Crystal  Symmetry  Theory  Effective mass of electrons [m₀]
Cd3HgZnSe5  #8  DFT-PBE  0.04
InAlO3  #160  DFT (LDA)  0.17